DFT results

When rhombohedral AlGa$_{5}$N$_{6}$ (R3, rhombohedral) (uniaxially strained by -0.5% along [0001]) is calculated with r²SCAN+D3(BJ), the computed minimum direct energy gap is 2.894 eV.
We ran PW91 on cubic ordered Si$_{0.375}$Ge$_{0.625}$ (P$\bar{4}$3m, cubic) and found that its volume is 23 Å³ per atom.
We ran rev-vdW-DF2 on cubic perovskite TiBaO$_{3}$ (uniaxially strained by +1% along [110]) and found that its effective mass of electrons is 0.57 mₑ. Experimentally, unstrained TiBaO3 (phase not stated) has an electron mass of 10 m_e (smallest effective mass, slightly oxygen-deficient).
We ran optB88-vdW on Cd2Hg2S3Te (P3m1) and found that its enthalpy of formation is -0.5 eV per atom.
When C14 Laves phase NbFe2 (P63/mmc) (-4.5% biaxial strain in the (0001) plane, other dimensions held) is calculated with TPSS (remark: doubtful), the magnetization M is 0.2 μB/atom.
We ran PET-OMAD-S (machine-learned potential) on Cd6Se5Te (R3) (+1% uniaxial strain along [0001]) and found that its volume is 29 Å³ per atom.
We ran GGA-PBE on TaO2 (P42/mnm) (on the lattice of HfO2) and found that its DOS within ~0.2 eV of E$_{F}$ is 0.688 states/eV per atom.
When tetragonal Sn$_{2}$In$_{2}$Pd (I4mm, tetragonal) is calculated with GGA-PBEsol (remark: without LO-TO splitting), the highest Γ-point phonon frequency is 131 cm-1.
We ran r2SCAN meta-GGA on cubic GaAg$_{3}$ (Pm$\bar{3}$m, cubic) and found that its computed band gap E$_{g}$ is 0.0 eV.
When ordered PtRuGe0.5Si1.5 (Pm) (-1.5% biaxial strain parallel to (001)) is calculated with r2SCAN meta-GGA (remark: doubtful), the DOS within ~0.2 eV of E$_{F}$ is 0.052 states/eV per atom.
We ran PET-OMAD-S (machine-learned potential) on Ta2HfW2C5 (C2/m) and found that its G$_{H}$ is 154.7 GPa, its Young's modulus (Voigt–Reuss–Hill average) is 396.3 GPa, its ν (Hill average) is 0.281, its polycrystalline longitudinal elastic wave velocity v$_{l}$ is 5.860 km s⁻¹, its S-wave velocity of the polycrystalline material is 3.235 km s⁻¹ and its Debye temperature derived from elastic moduli is 484.4 K.
We ran GGA-PBE on trigonal Ga$_{3}$PAs$_{2}$ (P3m1, trigonal) (under 6 GPa pressure) and found that its hole eff. mass (directional harmonic avg.) is 0.174 mₑ.